wurtzite GaN with Gd on 33.3% of the cation sites, (0001) film at -3% biaxial strain, one quasi-random Ga32Gd16N48 cell
functional: DFT-LDA
remark: the same calculation in r2SCAN+rVV10 missed its lab check
ε<sub>∞</sub>,⊥: 6.75
ε<sub>zz</sub>^∞ (z ∥ c): 6.83